First-principles data

Crystal	Symmetry	Method	Remark	Result
Rb2 Se4 Sn2 Sr1	C2/m, No. 12	GGA-PBEsol	doubtful	hole effective mass (harmonic mean over directions) 0.575 m₀
HfV2C	Cmmm	PBEsol+DMFT	-	maximum dynamically screened moment of a d shell in the paramagnetic state 0.181 Bohr magnetons; largest instantaneous d-shell moment m$_{inst}$ 1.813 Bohr magnetons; mass enhancement m*/m 1.179